Computed values

Mg3LaAl8 in P3, neutral Mg-on-Al antisite (site 1 of 4), 36-atom cell, from the pure elements by OFR2 (remark: doubtful: it includes the strain energy of another functional's geometry) → defect formation energy 0.2 eV
SrHfO3 in R-3c, neutral Sr vacancy, 30-atom cell, from the pure elements by SevenNet-0 (machine-learned potential) (remark: doubtful: the cell's symmetry or starting geometry may have kept it from a lower structure) → defect formation energy 8.4 eV
Ga2AlBAs4 in P-42m, neutral B-on-As antisite, 64-atom cell, from the pure elements by HSE (remark: doubtful: it includes the strain energy of another functional's geometry) → defect formation energy 3.3 eV
orthorhombic Y5Rh2Pd in Fmmm, orthorhombic, neutral Rh-on-Y antisite defect (9-fold site), 32-site supercell, all Δμ = 0 relative to the elemental phases by GGA-PBEsol → defect formation energy 0.7 eV
tetragonal Sc2In3 in P4/m, tetragonal, neutral In vacancy (next to 4 In and 8 Sc), in the scandium-rich limit, using a cell of 30 atoms by r²SCAN → defect formation energy 1.3 eV
keatite (silicon dioxide), neutral O vacancy (site 3 of 3), in the oxygen-rich limit, using a cell of 36 atoms by MACE-MPA-0 (machine-learned potential) → defect formation energy 5.9 eV
orthorhombic Y4Pd3Cu in Pmm2, orthorhombic, neutral Pd-on-Cu antisite defect, 32-site supercell, all Δμ = 0 relative to the elemental phases by r²SCAN → defect formation energy -1.4 eV
cubic IrPd7 in Fm-3m, cubic, neutral Ir-on-Pd antisite defect (next to 12 Pd), in the iridium-rich limit, using a cell of 32 atoms by GGA-PBEsol → defect formation energy 0.6 eV
orthorhombic ScNbPt2Sn2 in Pmn21, orthorhombic, neutral Sc interstitial, 24-site supercell, all Δμ = 0 relative to the elemental phases by r²SCAN → defect formation energy -0.1 eV
cubic Ba2ScTiO6 in Fm-3m, cubic, neutral O vacancy, 30-site supercell, all Δμ = 0 relative to the elemental phases by r²SCAN → defect formation energy 0.2 eV
monoclinic InAl5N5P in Cm, monoclinic, neutral N vacancy (site 3 of 5), 36-site supercell, all Δμ = 0 relative to the elemental phases by HSE (remark: doubtful: it includes the strain energy of another functional's geometry) → defect formation energy 4.8 eV
monoclinic Mn3Fe3Pt2Ni4 in P2/m, monoclinic, neutral Pt-on-Mn antisite defect (next to 4 Mn, 6 Ni and 2 Pt), 36-site supercell, all Δμ = 0 relative to the elemental phases by SevenNet-l3i5 (machine-learned potential) (remark: doubtful: it relaxed to a cell whose proportions differ from the given one's by over 8%) → defect formation energy -0.8 eV
Ta2RhC in R-3m, neutral Rh vacancy, 28-atom cell, from the pure elements by r²SCAN → defect formation energy 3.0 eV
rhombohedral CoPdO3 in R-3, rhombohedral, neutral Co interstitial, 40-site supercell, all Δμ = 0 relative to the elemental phases by SCAN+rVV10 (remark: doubtful: it includes the strain energy of another functional's geometry) → defect formation energy 0.7 eV
trigonal GaAl2P3 in P3m1, trigonal, neutral P vacancy (next to 3 Al and 1 Ga), 24-site supercell, all Δμ = 0 relative to the elemental phases by DFT-LDA → defect formation energy 3.9 eV
tetragonal VNbMo2O10 in P4mm, tetragonal, neutral Nb interstitial, 28-site supercell, all Δμ = 0 relative to the elemental phases by HSE (remark: doubtful: it includes the strain energy of another functional's geometry) → defect formation energy -1.0 eV
orthorhombic WMo2VTe8 in Pmm2, orthorhombic, neutral Te vacancy (site 3 of 4), 24-site supercell, all Δμ = 0 relative to the elemental phases by HSE (remark: doubtful: it includes the strain energy of another functional's geometry) → defect formation energy 1.7 eV
monoclinic Au4In4Bi3Sb in Cm, monoclinic, neutral In-on-Au antisite defect (next to 5 In and 3 Sb), 36-site supercell, all Δμ = 0 relative to the elemental phases by PET-OMat-S (machine-learned potential) → defect formation energy 0.6 eV
tetragonal RuRhPt2Al4 in P4mm, tetragonal, neutral Al vacancy (next to 6 Al, 4 Pt and 4 Ru), 32-site supercell, all Δμ = 0 relative to the elemental phases by r²SCAN → defect formation energy 3.2 eV
orthorhombic Ba2Cu3O5 in Cmmm, orthorhombic, neutral O vacancy (site 3 of 3), 50-site supercell, all Δμ = 0 relative to the elemental phases by rMS-RPBEl (remark: doubtful: it includes the strain energy of another functional's geometry) → defect formation energy 2.1 eV
trigonal TaNbCN in P3m1, trigonal, neutral Ta vacancy (next to 3 C and 3 N), 48-site supercell, all Δμ = 0 relative to the elemental phases by GGA-PBEsol → defect formation energy 3.8 eV
trigonal ZrTi3Sb2P2 in P3m1, trigonal, neutral P vacancy (next to 6 Ti), 32-site supercell, all Δμ = 0 relative to the elemental phases by r²SCAN → defect formation energy 4.7 eV
rhombohedral Ge4Si7C in R3, rhombohedral, neutral Si vacancy (site 5 of 5), 24-site supercell, all Δμ = 0 relative to the elemental phases by rev-vdW-DF2 (remark: doubtful: it includes the strain energy of another functional's geometry) → defect formation energy 0.9 eV
monoclinic Mg5Rh6Sn in C2/m, monoclinic, neutral Rh vacancy (next to 6 Mg and 2 Sn), 36-site supercell, all Δμ = 0 relative to the elemental phases by HSE (remark: doubtful: it includes the strain energy of another functional's geometry) → defect formation energy 1.6 eV